Compound & Symmetry & System & Theory & Mean outward relaxation of the nearest neighbours around the defect [angstrom] & Maximum atomic displacement in the host lattice [angstrom] \\
\hline
intermetallic WMoRu5Co & Amm2 & neutral vacancy on the ruthenium sublattice (V_{Ru}) (site 1 of 3), 32-atom host supercell & r2SCAN & -0.019 & 0.070 \\
calcium rhodium phosphide Ca2Rh3P & R-3m & neutral rhodium-on-calcium antisite defect (Rh_{Ca}), 24-atom host supercell & r2SCAN & -0.086 & 0.183 \\
intermetallic La2Pd2Bi & P4/mbm & neutral vacancy on the lanthanum sublattice (V_{La}), 30-atom host supercell & r2SCAN & 0.043 & 0.085 \\
ordered Hf1.5Ti0.5Pd & P4mm & neutral vacancy on the palladium sublattice (V_{Pd}) (13-fold site), 24-atom host supercell & r2SCAN & -0.029 & 0.074 \\